Formula	Space group	Functional	Result
trirutile-type NiSb$_{2}$O$_{6}$	-	r2SCAN+U	size of the spin moment per nickel atom with spin-orbit interaction included 1.71 μ_B
tetragonal IrMn$_{2}$Ge	No. 123	r²SCAN	size of the spin moment per manganese atom with spin-orbit interaction included 3.68 μ_B
orthorhombic RuTl$_{3}$O$_{7}$	No. 55	r²SCAN	size of the spin moment per ruthenium atom with spin-orbit interaction included 1.21 μ_B
tetragonal Ga$_{3}$Pt$_{4}$TiLa$_{2}$	No. 115	r²SCAN	size of the spin moment per titanium atom with spin-orbit interaction included 0.61 μ_B; total spin moment (SOC included) 0.00 μB per formula unit
monoclinic MnMgAc$_{2}$S$_{6}$	No. 14	r²SCAN	size of the spin moment per manganese atom with spin-orbit interaction included 3.08 μ_B; total spin moment (SOC included) 3.00 μB per formula unit
monoclinic SnMnNiSe$_{3}$	No. 11	r2SCAN+rVV10	size of the spin moment per nickel atom with spin-orbit interaction included 0.54 μ_B; size of the spin moment per manganese atom with spin-orbit interaction included 4.21 μ_B; total spin moment (SOC included) 3.74 μB per formula unit
tetragonal Pt$_{6}$FeZr	No. 123	r²SCAN	size of the spin moment per iron atom with spin-orbit interaction included 3.64 μ_B
cubic NpFr$_{2}$Br$_{6}$	No. 225	r2SCAN+U	size of the spin moment per neptunium atom with spin-orbit interaction included 2.84 μ_B
trigonal PaInMnO$_{6}$	No. 149	r2SCAN+U	size of the spin moment per manganese atom with spin-orbit interaction included 2.66 μ_B
rhombohedral MnLi$_{3}$Na$_{3}$I$_{8}$	No. 166	r2SCAN+U+rVV10	size of the spin moment per manganese atom with spin-orbit interaction included 4.65 μ_B
monoclinic PaTl$_{3}$Br$_{7}$	No. 8	r2SCAN+rVV10	size of the spin moment per protactinium atom with spin-orbit interaction included 0.88 μ_B; total spin moment (SOC included) 0.93 μB per formula unit
monoclinic NpBa$_{2}$Cs$_{2}$O$_{6}$	No. 12	r²SCAN	size of the spin moment per neptunium atom with spin-orbit interaction included 0.96 μ_B; total spin moment (SOC included) 0.95 μB per formula unit
tetragonal CrTlBrCl$_{2}$	No. 123	r2SCAN+U+rVV10	size of the spin moment per chromium atom with spin-orbit interaction included 3.54 μ_B; total spin moment (SOC included) 4.00 μB per formula unit
Na2PuO4	Pbam	r2SCAN+U	size of the spin moment per plutonium atom with spin-orbit interaction included 1.72 μ_B; total spin moment (SOC included) 1.88 μB per formula unit
monoclinic NpPb$_{2}$Cs$_{2}$S$_{6}$	No. 12	r2SCAN+rVV10	size of the spin moment per neptunium atom with spin-orbit interaction included 1.52 μ_B
alpha-VTeO$_{4}$	-	r2SCAN+U+rVV10	size of the spin moment per vanadium atom with spin-orbit interaction included 0.71 μ_B; total spin moment (SOC included) 1.00 μB per formula unit